First-principles data

| Crystal | Symmetry | Case | Method | Remark | Principal component of A(¹⁷⁷Hf) with the smallest absolute value [MHz] | ¹⁷⁷Hf principal hyperfine coupling constant (middle by magnitude) [MHz] | ¹⁷⁷Hf principal hyperfine coupling constant (largest in magnitude) [MHz] |
|---|---|---|---|---|---|---|---|
| monoclinic hafnium oxide | P2<sub>1</sub>/c | vacancy-Al pair (V<sub>O</sub>–Al<sub>Hf</sub>), charge 0, spin 1/2, on the O site with 3 Hf at a mean 2.08 Å, about C1 symmetry, nucleus: Hf with 7 O at 2.05 to 2.25 Å, 3.38 Å from the atom with the most spin | HSE | hardly checked against measurements for such a metal; the orbital term is left out, and may be large; the isotropic part lacks core polarization | 19.8 | 20.6 | 21.5 |